| formula | symmetry | functional | result |
|---|---|---|---|
| InGe2Te3 | Immm | r²SCAN+rVV10 | nearest-neighbour Ge–Te distance 2.95 Å; nearest-neighbour In–Te distance 2.99 Å |
| C15H13NO3 | P-1 | r²SCAN+rVV10 | nearest-neighbour C–H distance 1.08 Å; nearest-neighbour C–O distance 1.21 Å; nearest-neighbour C–C distance 1.37 Å; nearest-neighbour C–N distance 1.38 Å |
| RbKP3 | Fmmm | r²SCAN+rVV10 | nearest-neighbour P–P distance 2.15 Å; nearest-neighbour K–P distance 3.33 Å; nearest-neighbour Rb–P distance 3.53 Å |
| Y2Ag2Zn3 | C2/m | r2SCAN | nearest-neighbour Zn–Zn distance 2.49 Å; nearest-neighbour Ag–Zn distance 2.72 Å; nearest-neighbour Y–Ag distance 2.96 Å |